{"formula": "α-cristobalite SiO2(101) surface with 4.9 single silanol groups per nm²", "case": "band of the O-H stretch of weakly hydrogen-bonded OH bonded to Si (the higher in wavenumber of 2 such; one mode per cell) at the reacting site after the step O-SiMe3* + BCl3 → O-BCl2* + SiMe3Cl (earlier: SiMe3(NMe2) binds at O-H and loses NMe2 as HNMe2), simulation cell of 1.6 nm²", "xc": "r²SCAN+rVV10", "remark": "the product may have lower forms", "avg. bond length (stretching bonds) [angstrom]": 0.961, "Cartesian spring constant between the bonded atoms along the internuclear axis [eV/Å²]": 50.0, "d(H···Cl) [angstrom]": 2.70}